Simulation summary

monoclinic Br8Fe2Rh [Cm, monoclinic] was studied in r²SCAN+U+rVV10, where its hole mass (along c) equals 8.4 m_e. Within r²SCAN, orthorhombic Pd3Rb2S4 [Fmmm, orthorhombic] is found to have a hole mass (along c) of 2.1 m_e, a hole mass (along a) of 3.2 m_e and a hole mass (along b) of 4.2 m_e. Within r²SCAN, tetragonal Cs2CuF6Hg [I4/mmm, tetragonal] is found to have a hole mass (in the ab plane) of 4.8 m_e and a hole mass (along c) of 3.1 m_e. Within r²SCAN, orthorhombic CuF5K [Immm, orthorhombic] is found to have a hole mass (along a) of 0.21 m_e, a hole mass (along c) of 16 m_e and a hole mass (along b) of 28 m_e.